When the reaction Ru(PhEt)(chd)* → Ru(cyclo[CH2CHCHCHCHCH])(PhEt)* + H* on Ru(0001) precovered with 5.0 O per nm² (1.59 nm² cell, PhEt: ethylbenzene, chd: 1,3-cyclohexadiene) is calculated with harmonic transition-state theory on r2SCAN+rVV10//rev-vdW-DF2 (remark: the same calculation in rev-vdW-DF2 missed its lab check on clean surfaces' barriers; any barrier to entering the layer is left out; may be too fast, as any rise to the separated fragments isn't counted), the log10 of the reactive sticking coefficient at 300 °C, neglecting site blocking by the layer is 0.0.

We ran harmonic transition-state theory on r2SCAN+rVV10//rev-vdW-DF2 on the reaction (Cp)* → CHCHCHCHCH* on Si-terminated TaSi2(10-12) (remark: the same calculation in rev-vdW-DF2 missed its lab check on barriers) and found that its log10 of the forward rate constant in s⁻¹ at 200 °C is 1.6, its log10 of the forward rate constant in s⁻¹ at 300 °C is 3.5, its log10 of the forward rate constant in s⁻¹ at 400 °C is 4.9 and its decadic logarithm of the backward rate coefficient in s⁻¹ at 300 °C is 2.0.

When bcc Mo(211) with one adsorbed H atom per cell (146 Å² surface cell) is calculated with LAK + Boltzmann transport (remark: the same calculation in r2SCAN missed its lab check), the diffuse scattering fraction 1 - p (0 for specular scattering) is 0.432, the dρ/d(1/t) per surface in the thick-film limit, averaged over transport directions is 5.12 μΩ cm nm, the dρ/d(1/t) per surface in the thick-film limit, J ∥ [1-1-1] is 4.43 μΩ cm nm, the dρ/d(1/t) per surface in the thick-film limit, J ∥ [01-1] is 5.82 μΩ cm nm, the σ_diff per defect is 9.9 Å² and the added resistivity × thickness versus the clean surface, scaled to one defect per nm² is 1.18 μΩ cm nm.

When the gas-phase reaction Zr(NEtMe)(OMe)3 → ZrH(OMe)3 + MeN=CHMe is calculated with transition-state theory on PBE0-D3(BJ) (remark: not checked against measurements; the saddle lies below the separated products), the log10 k∞ (s⁻¹) at 200 °C is -5.5, the log10 k∞ (s⁻¹) at 300 °C is -2.2 and the log10 k∞ (s⁻¹) at 400 °C is 0.1.

When an O atom (of a hydroxyl; neighbours Ga at 1.92 Å (which has 4 O), Ga at 1.92 Å (4 O); H at 0.983 Å; 0.98 Å from the defect) at interstitial H (charge -1; as a hydroxyl; nearest metals Ga at 2.3 Å, Ga at 2.4 Å, Ga at 3.0 Å, Ga at 3.0 Å and Ga at 3.1 Å) in low-density non-crystalline InGaZnO₄ (mass density 5.53 g/cm³) is calculated with LAK on r2SCAN geometries (remark: such values missed their lab check; a learned potential made the glass; metals trap two of the electrons, and in HSE06 such forms are almost never as stable as charge +1; includes a lasting rearrangement of the glass), the nuclear quadrupole coupling constant C_Q of ¹⁷O is 7.06 MHz and the η_Q is 0.68.

We ran RPBE on r2SCAN geometries on Rh_Ti substitutional defect in amorphous Ti₄₂Si₈N₅₀ (mean over sites) (remark: not checked against measurements; a learned potential made the glass; some hops don't start from their lowest state; sites were chosen for an easy hop of the host's atom) and found that its E_m (hop into adjacent Ti vacancy) is 0.92 eV.

We ran r2SCAN+rVV10 on Mg/Ti co-doped rocksalt Al₀.₆₇Sc₀.₃₃N with 2.08% Mg and 2.08% Ti on the cation sites (stress-free, one quasi-random Al30Sc16TiMgN48 cell) (remark: not checked against measurements) and found that its lattice constant a is 4.222 angstrom.

When adsorbed CH₃CH₂CH on Al-terminated RuAl(100) is calculated with rev-vdW-DF2, the shortest adsorbate-to-substrate C–Al bond distance is 2.04 angstrom, the longest intra-adsorbate C-H bond length is 1.12 angstrom and the maximum C–C bond distance in the adsorbate is 1.53 angstrom.

When gaseous ZrF(NH2) (name: amidofluorozirconium) is calculated with ωB97M-V without VV10//ωB97X-D3(BJ) (remark: a ground state's spin is unsure), the electric dipole moment is 2.25 D.

When an isolated AlN(110) slab of 7 cation planes built from the B1 (Fm-3m) phase (bare) is calculated with r2SCAN+rVV10 (remark: not checked against measurements; the k-mesh can miss a band edge), the electron affinity from the bulk CBM, averaged over both surfaces is 0.07 eV.

When anion dissociation (AsOF₂⁻ → AsF₂ + O⁻, gas phase) is calculated with ωB97M-V//ωB97X-D3(BJ) (remark: not checked against measurements), the energy of dissociation at 0 K is 5.93 eV.

We ran rev-vdW-DF2 on an adlayer of SiH3 on Rh(211) (1.07 nm² cell) (remark: at best metastable in rev-vdW-DF2) and found that its work function Φ at 0.9 nm⁻² is 5.06 eV and its q_Bader per adsorbate (average, 0.9 nm⁻²) is 0.66 e.

When the 180° domain wall on (100) in tetragonal PbTiO3 is calculated with PBEsol (remark: the same calculation in r2SCAN+rVV10 missed its lab check), the domain wall width 2ξ from a tanh fit is 2.5 angstrom.

We ran RPBE ΔSCF on r2SCAN+rVV10 geometries on a surface Ti atom (bonded to 8 Si, and to O of the adsorbate; level with the adsorbate-free surface's top heavy atom; one of 2 alike) beside intact adsorbed acetylacetone (enol) on pristine (001) facet of C54-type TiSi₂ (coverage 0.64 per nm²) (remark: its lab check passed, but had no case like this; the thin slab distorts; the surface is metastable, as it has a lower form; its calibration, in a metal, may not carry over) and found that its Ti 2p3/2 BE (vs. E_F, one-point calibration to experiment) is 454.04 eV.

We ran one-shot HSE06 on r2SCAN+rVV10 orbitals and geometries on the 8-cation-layer α-Al₂O₃(01-12) slab (corundum, R-3c) in vacuum (indexed on a 4.8 × 4.8 × 13.0 Å cell, with 1 HF taken up on each face per 24 Å² cell) (remark: not checked against measurements; sensitive to the arrangement of H) and found that its ΔIP vs. bare film (bulk VBM reference, mean of both surfaces) is 1.41 eV.

We ran r2SCAN ΔSCF on HSE06 geometries on a Si atom (bonded to 3 O at 1.61 to 1.64 Å and 1 N at 1.78 Å; 0.6 Å into the amorphous Si4O5N2 from the interface) in a stack of Si4O5N2 on Si(001) (remark: atoms' shifts narrowly missed their lab check; one small model of the interface; the frozen core made Si's shifts 12% too large in test molecules; includes this model's interface dipole) and found that its silicon 2p binding energy minus its average over the interior of the Si layer is 3.47 eV.

When the cleavage of adsorbed CNH₂ into NH₂* and C* at the PtSi(011) surface terminated by Si atoms (Miller indices for b < a < c) is calculated with optB88-vdW//rev-vdW-DF2 (remark: not checked against measurements; the surface itself rearranges), the Δ_rE for separately adsorbed species is 0.26 eV.

When the (31-43) twin boundary in hexagonal close-packed titanium is calculated with PBEsol + Landauer transport (remark: the same calculation in r2SCAN missed its lab check; may depend on the cell's size; its magnetic state is unsure), the spin-up specific resistance is 5.50 fΩ m² and the RA_↓ is 5.50 fΩ m².

We ran RPBE on interstitial H at the coincidence interface of tetragonal MoSi2(110) with TiN(001) (one solute atom per 1.06 nm², matched at 6:12 surface cells, rotated by 1.7°, TiN strained by 2.7% and -3.8%) (remark: the same calculation in r2SCAN missed its lab check; an idealized interface, with no sites tried inside the TiN) and found that its solute-induced change in the work of separation per solute atom in the Rice-Wang model, solute on the MoSi₂ side after fracture (negative = embrittling) is -0.47 eV.

We ran r2SCAN on r2SCAN+rVV10 geometries on the reaction Si-O + NH3 → Si-NH2 + H-O of one molecule with one Si-O bond in amorphous SiO2 of ordinary density, built by bond switching (mean over 3 typical bonds) (remark: the same calculation in r2SCAN+rVV10 missed its lab check on reaction energies; the glass is a bond-switching model; at some sites the attacked bond doesn't fully break) and found that its reaction energy relative to the gas-phase molecule and the pristine glass (negative = exothermic) is 1.44 eV.

We ran HSE06-D3//r2SCAN+rVV10 on SF₆ adsorption on fluorinated β-Ga₂O₃(010) (2.9 F_t and 8.7 F_br per nm²) (coverage 0.73 per nm², intact) (remark: not checked against measurements; the surface is metastable, as it has a lower form) and found that its electronic adsorption energy ΔE_ads, exothermic negative is -0.32 eV.

When the reaction (O)2Hf(C5H5)(NMe2)* + H2O → (O)2Hf(C5H5)(OH)* + HNMe2 (co-reactant's ligand exchange; following O-H* + HfCp(NMe2)3 → O-Hf(C5H5)(NMe2)2* + HNMe2 and then O-H* + O-Hf(C5H5)(NMe2)2* → (O)2Hf(C5H5)(NMe2)* + HNMe2; the grafted Hf is bonded to three O of the surface) on hydroxylated monoclinic HfO₂(-111) surface with terminal and bridging OH densities of 2.3 and 2.3 nm⁻², respectively (1.31 nm² cell) is calculated with r2SCAN+rVV10, the length of the newly formed Hf-O bond in the product is 2.05 angstrom and the length of the newly formed H-O bond in the product is 0.96 angstrom.

We ran HSE06 on r2SCAN geometries on an interstitial Cu atom at the (10-10) inversion domain boundary (IDB* structure) in zinc(II) oxide (No. 186) (charge +1) (remark: not checked against measurements) and found that its segregation energy at the lowest-energy site in the fault (negative = bound) is -0.906 eV.

We ran rev-vdW-DF2//r2SCAN+rVV10 on the reaction SiH2(g) + H* → SiH3* (insertion in a surface bond) at a surface Si atom on H-covered 4H-SiC(11-20) (1.07 nm² cell) (remark: not checked against measurements; a structure isn't fully relaxed) and found that its apparent activation energy (TS relative to the separated reactants) is -0.87 eV.